Calculated properties

r2SCAN+rVV10 run on Cs2RbBeI5 [I4/mcm] finished: net spin moment = 0.00 μ_B/atom
r2SCAN with independent particles and HSE06's gap run on NaSbBr2F2 [P-1, #2], gap: HSE06, wavelength: 589, thickness: 500 finished: variation of the optical absorption onset with polarisation = 0.27 eV, α at λ = 589 nm = 0.00 per μm, independent-particle electronic dielectric constant = 3.85, Abbe value = 16.1
r2SCAN+rVV10 run on CuYO3 [P63/mmc, #194] finished: main component V_zz of the copper EFG tensor = 10.52 10²¹ V/m², Cu quadrupolar asymmetry parameter η_Q = 0.00, zero-field ⁶³Cu NQR line frequency = 27.97 MHz, magnitude of the electric quadrupole coupling constant of the ⁶³Cu nucleus = 55.95 MHz
PBEsol, quasi-harmonic to first order run on Cu2ZnGa [P-3m1] finished: DFT-PBEsol average linear TEC in the range 300–1000 K = 16.7 ppm/K, average linear thermal expansion coefficient at 300 K (PBEsol) = 16.1 ppm/K, average Grüneisen parameter at 300 K (PBEsol) = 1.96, PBEsol temperature derivative of pressure at constant volume at 300 K = 5.77 MPa/K
DFT-r2SCAN run on NaH [Fm-3m] finished: computed energy gap = 4.40 eV
r2SCAN, from the optical spectrum run on Pd3BaP [P4/nmm, #129] finished: intraband plasma frequency = 2.96 eV
DFT-r2SCAN run on Sn4Ir [P3121, #152] finished: ΔH_f = -0.17 eV atom⁻¹
r2SCAN+rVV10, from the optical spectrum run on Sn6NiLu2 [Cmmm, #65] finished: intraband plasma frequency = 4.80 eV